the product complex of the gas-phase protolysis Ni(CH2CHCH2)Cp + PH3 → Ni(CH2CHCH2)(PH2) + CpH, singlet
functional: ωB97X-D3(BJ)
relative entropy at 298 K and 1 bar (vs. separated reactants): -154.8 J/(mol K)
d(C–P) of the shorter extra bond linking the two reactants: 2.78 Å
Mayer bond order of the shorter additional C-P bond between the two reactants: 0.19
C–P bond length for the longer additional bond between the two reactants: 2.86 Å
bond order (Mayer) of the longer extra carbon–phosphorus bond joining the two reactants: 0.14
net charge of the first reactant fragment from Hirshfeld population analysis: 0.12 e